First-principles data

[PBEsol+U] CaMg6In2 (space group P4/mmm): computed VBM–CBM gap = 0.00 eV
[vdW-DF-cx] Ag2Cl6Ra (space group Immm, no. 71): computed VBM–CBM gap = 0.00 eV
[AM05] SrSc2S4 (space group I422), on the lattice of SrAl2S4: computed VBM–CBM gap = 1.32 eV
[PBE0] AsBa2BiCd (space group Cmc21, no. 36): computed VBM–CBM gap = 0.95 eV
[r2SCAN+rVV10] Be2S2Se3Zn3 (space group R3m, no. 160): computed VBM–CBM gap = 2.64 eV
[HSE] Ba2O6SeZn (space group Fm-3m, no. 225): computed VBM–CBM gap = 1.46 eV
[mBEEF] Au2CuMo (space group P4/mmm, no. 123): computed VBM–CBM gap = 0.00 eV
[SCAN0] CsFHORb (space group Cm, no. 8): computed VBM–CBM gap = 5.75 eV